First-principles data

We ran WC on ScAlO3 [R3c] and found that its hole mass (harmonic mean over directions) is 1.085 m_e.
When orthorhombic CoPtFe2 [Pmmm] is calculated with SevenNet-0 (machine-learned potential), the volume is 12.3 Å³/atom.